Computed values

Calculations on SiCl3 bound to the Si-terminated (210) face of TiSi (unit cell with b < c < a) with optB88-vdW//rev-vdW-DF2 (remark: the same calculation in rev-vdW-DF2 missed its lab check) yield a ΔE_form with HCl, SiH4 and H2 gases as the energy reference of -4.09 eV.